Computed values

| Crystal | System | Theory | Remark | Initial-state O 1s binding-energy shift (relative to its element's mean in the defect-free film) [eV] | Initial-state O 1s binding-energy shift (relative to the same atom without the defect) [eV] |
|---|---|---|---|---|---|
| amorphous 5:1:6 indium-gallium-zinc oxide | O atom (bonded to 2 Ga and 1 Zn; 3.28 Å from the defect) at interstitial H (charge -1; as H on metal; nearest metals In at 1.9 Å, In at 2.1 Å, Zn at 2.7 Å, Zn at 2.9 Å and In at 3.1 Å) | r2SCAN | not checked against measurements; a learned potential made the glass; usually not the lowest form at this charge; without the cell's charged background, about 0.2 eV higher per unit of positive charge; with the core hole its sign may differ | 0.43 | 0.04 |